Computed values

At the harmonic transition-state theory on optB88-vdW//rev-vdW-DF2 level, SiHCl* dissociation to SiCl* + H* on Si-terminated RhSi(011), a MnP-type structure indexed with b < a < c (remark: the same calculation in rev-vdW-DF2 missed its lab check on barriers) shows a log10 of the forward rate constant in s⁻¹ at 200 °C of 7.6, a log10 of the forward rate constant in s⁻¹ at 300 °C of 8.6, a log10 of the forward rate constant in s⁻¹ at 400 °C of 9.3 and a log10 of the reverse rate coefficient in s⁻¹ per surface site at 300 °C, for unit coverages of the reacting species of 8.8.

According to r2SCAN-D4//ωB97X-D3(BJ), the gas-phase reaction MoOCl4 + SiH3OH → MoO(OSiH3)Cl3 + HCl (second reactant: a molecular model of a lone silanol, in its smallest model; surface modeled: silica) (remark: not checked against measurements) has an enthalpy of reaction at 298 K of -20.1 kJ/mol.

At the DFT (LDA) level, wz-AlN:Ca,Zr with 16.7% Ca and 16.7% Zr as percentages of all cation sites (stress-free, one quasi-random Al32Ca8Zr8N48 cell, single domain) (remark: the same calculation in r2SCAN+rVV10 missed its lab check) shows a piezo coefficient d33 of 19.3 pm/V, a piezo coefficient d31 of -7.8 pm/V, a piezo coefficient d15 of -4.6 pm/V and a piezoelectric strain coefficient d33,f of a laterally clamped film, along c of 10.04 pm/V.

According to a collision-limit estimate on PBE0-D3(BJ), the gas-phase reaction Si(NEtMe)(OMe)3 → Si(NEtMe)(OMe)2 + OMe (remark: not checked against measurements) has an upper-limit estimate of log10(k$_{∞}$ / s⁻¹) at T = 200 °C of -33.5, an upper-limit estimate of log10(k$_{∞}$ / s⁻¹) at T = 300 °C of -24.2 and an upper-limit estimate of log10(k$_{∞}$ / s⁻¹) at T = 400 °C of -17.7.